Calculated properties

| formula | space group | theory | result |
|---|---|---|---|
| Fe1 Mn1 Ni2 | P4/mmm, no. 123 | PET-OMat-S (machine-learned potential) | elastic stiffness constant C44 105.4 GPa; isotropic Poisson ratio (VRH) 0.247; polycrystalline longitudinal sound velocity 4.333 km/s; shear sound speed (polycrystalline) 2.510 km/s; elastic Debye temperature θD 365.9 K |
| Ba2MnFeO6 | P4/mmm | PET-OMat-S (machine-learned potential) | elastic stiffness constant C44 88.49 GPa |
| Al1 B3 Ga1 N5 | R3m, no. 160 | PET-OMat-S (machine-learned potential) | elastic stiffness constant C44 146.8 GPa |
| AuInTe2 | R3m | PET-OMAD-S (machine-learned potential) | elastic stiffness constant C44 9.22 GPa; isotropic Poisson ratio (VRH) 0.383; polycrystalline longitudinal sound velocity 2.947 km/s; shear sound speed (polycrystalline) 1.284 km/s; elastic Debye temperature θD 134.8 K |
| In2GaAlO6 | R3 | MACE-MPA-0 (machine-learned potential) | elastic stiffness constant C44 72.90 GPa; maximum zone-centre phonon frequency ω_max of the modelled cell 628.1 cm^-1; mixing enthalpy with respect to R3 In₃AlO₆ and R3 Ga₃AlO₆ 9.035 meV per atom; isotropic Poisson ratio (VRH) 0.291; polycrystalline longitudinal sound velocity 6.582 km/s; shear sound speed (polycrystalline) 3.571 km/s |
| Co3 Ni1 | P4/mmm, no. 123 | MACE-MPA-0 (machine-learned potential) | elastic stiffness constant C44 142.0 GPa; isotropic Poisson ratio (VRH) 0.281; polycrystalline longitudinal sound velocity 6.326 km/s; shear sound speed (polycrystalline) 3.491 km/s; elastic Debye temperature θD 521.8 K |
| ordered Si₀.₅Ge₀.₃Sn₀.₂ | R3m, no. 160 | PET-OMat-S (machine-learned potential) | elastic stiffness constant C44 35.07 GPa |
| C5 Ta2 Ti1 W2 | I4/mmm, no. 139 | PET-MAD-S 1.6 (machine-learned potential) | elastic stiffness constant C44 126.4 GPa; isotropic Poisson ratio (VRH) 0.261; polycrystalline longitudinal sound velocity 6.272 km/s; shear sound speed (polycrystalline) 3.569 km/s; elastic Debye temperature θD 537.7 K |
| beta-tin nitride | P6₃/m, no. 176 | PBEsol | elastic stiffness constant C44 33.78 GPa |
| Co3 Cu1 Ni2 | P3̄m1, no. 164 | PET-OMat-S (machine-learned potential) | elastic stiffness constant C44 71.99 GPa; isotropic Poisson ratio (VRH) 0.287 |
| lithium gallate | P4/mmm, no. 123 | PBEsol | elastic stiffness constant C44 139.7 GPa |
| ZnZrO3 | R3c | rigid-ion Morse (force field) | elastic stiffness constant C44 111.4 GPa; isotropic Poisson ratio (VRH) 0.268; polycrystalline longitudinal sound velocity 7.279 km/s; shear sound speed (polycrystalline) 4.097 km/s; elastic Debye temperature θD 600.6 K |